BEEF-vdW, on RPBE's structures predicts that Nd2Au5Zn5 (013) in No. 47 has an OH adsorption energy (BEEF-vdW) of -2.04 eV, a Cl adsorption energy (BEEF-vdW) of -2.62 eV and a ΔE_Cl* − ΔE_OH* (BEEF-vdW) of -0.59 eV.
BEEF-vdW, on RPBE's structures predicts that A15 niobium-tin (110) in No. 223 (slab: large) has an OH adsorption energy (BEEF-vdW) of -2.14 eV.